fluorinated wurtzite ZnO(10-10), with 11.9 F per nm², Cl atom (in Cl3Ti; bonded to Ti, and to 2 Zn of the surface) of reacted TiCl4 (split into Cl3Ti (on F, O and Zn) and Cl (on Zn)), coverage 0.75 per nm² | r²SCAN+rVV10 (remark: the surface is metastable, as it has a lower form; other products may be lower) | internuclear distance of the chlorine-titanium bond 2.61 Å | shortest Cl(adsorbate)–Zn(surface) bond length 2.35 Å | longest Cl–Zn bond length to the surface 2.47 Å | height above the topmost non-hydrogen atom of the adsorbate-free surface 0.4 Å